Crystal & System & Functional & Remark & Isotropic component of the ¹⁷⁷Hf hyperfine tensor [MHz] & Axial part (A∥ − A_iso)/2 of the ¹⁷⁷Hf hyperfine tensor [MHz] \\
\hline
monoclinic hafnium oxide & Ta_Hf-Hᵢ pair, charge +1, spin 1/2, about C1 symmetry, nucleus: Hf with 7 O at 2.04 to 2.24 Å, 3.53 Å from the atom with the most spin & HSE & hardly checked against measurements for such a metal; this charge is never the stable one; the isotropic part lacks core polarization & 14.1 & -0.48 \\